DFT results

r2SCAN+rVV10 run on 8-monolayer-thick MoS₂ film with AbA BcB CaC AbA BcB CaC AbA BcB stacking order, site order: bottom to top, uppercase = anion (remark: not checked against measurements) finished: site-averaged electrostatic potential difference φ_8 − φ_7 (layers indexed bottom to top) = -63.3 mV, interlayer electron transfer from layer 7 up to layer 8 = 1.81 ×10¹² cm⁻²
rev-vdW-DF2 with spin-orbit coupling run on 8-layer stack of BN in Ab Bc Ca Ab Bc Ca Ab Bc stacking, site order: bottom to top, uppercase = anion (remark: not checked against measurements) finished: site-averaged electrostatic potential difference φ_8 − φ_7 (layers indexed bottom to top) = 108.0 mV
r2SCAN+rVV10 run on 8-monolayer-thick WS₂ film with AbA BcB CaC AbA BcB CaC AbA BcB stacking order, site order: bottom to top, uppercase = anion (remark: not checked against measurements) finished: site-averaged electrostatic potential difference φ_8 − φ_7 (layers indexed bottom to top) = -60.6 mV, interlayer electron transfer from layer 7 up to layer 8 = 1.79 ×10¹² cm⁻²
HSE06 on r2SCAN+rVV10 geometries run on 8-layer stack of H-MoTe2 in AbA BcB CaC AbA BcB CaC AbA BcB stacking, site order: bottom to top, uppercase = anion (remark: not checked against measurements) finished: site-averaged electrostatic potential difference φ_8 − φ_7 (layers indexed bottom to top) = -58.3 mV